Simulation summary

Task: estimate the HSE06+D3 result for S<sub>28</sub>Se<sub>2</sub>W<sub>7</sub> (P1).
Answer: formation energy per atom -0.47 eV atom⁻¹

Q: What does r²SCAN give for Na3Sr2SbO6 (Fddd)?
A: The formation energy per atom is -2.22 eV atom⁻¹.

Task: estimate the r²SCAN result for MoNiPS2 (P3m1, No. 156).
Answer: formation energy per atom -0.57 eV atom⁻¹

Task: estimate the r²SCAN+rVV10 result for Bi<sub>23</sub>GdS<sub>6</sub>Se<sub>30</sub> (Cm).
Answer: formation energy per atom -0.43 eV atom⁻¹

Task: estimate the r²SCAN result for GdLu<sub>7</sub>Mo<sub>11</sub>O<sub>48</sub>S (P1).
Answer: formation energy per atom -2.67 eV atom⁻¹

Task: estimate the r²SCAN+rVV10 result for Cl<sub>8</sub>Rb<sub>2</sub>Sr<sub>3</sub> (C2/m).
Answer: formation energy per atom -2.67 eV atom⁻¹

Q: What does r²SCAN give for LiN<sub>3</sub>Sr<sub>2</sub>Ti (P4/nmm)?
A: The formation energy per atom is -1.11 eV atom⁻¹.

Q: What does r²SCAN give for TeTh<sub>3</sub> (Cmcm)?
A: The formation energy per atom is -0.49 eV atom⁻¹.

Task: estimate the r²SCAN result for In<sub>5</sub>La<sub>5</sub>O<sub>24</sub>Sr<sub>4</sub>Ta<sub>2</sub> (P-1).
Answer: formation energy per atom -2.97 eV atom⁻¹

Task: estimate the r²SCAN result for KNO<sub>2</sub>Ti<sub>2</sub> (P-3m1).
Answer: formation energy per atom -2.40 eV atom⁻¹

Task: estimate the r²SCAN+rVV10 result for Ba<sub>5</sub>BiO<sub>7</sub> (C2/m).
Answer: formation energy per atom -2.50 eV atom⁻¹

Q: What does r²SCAN give for NaTaN2 (R-3m)?
A: The formation energy per atom is -1.12 eV atom⁻¹.

Task: estimate the r²SCAN+rVV10 result for YScSb2 (R-3m).
Answer: formation energy per atom -1.25 eV atom⁻¹

Q: What does r²SCAN give for Ni<sub>7</sub>Pt (R-3m)?
A: The formation energy per atom is 0.05 eV atom⁻¹.

Task: estimate the r²SCAN+rVV10 result for Li2Te (Pnma).
Answer: formation energy per atom -1.14 eV atom⁻¹
Experimentally, Li2Te (Fm-3m) has a formation enthalpy of -85 kcal/mol, or -1.23 eV/atom (298 K).

Task: estimate the r²SCAN result for Ni3Pd (P4/mmm).
Answer: formation energy per atom 0.04 eV atom⁻¹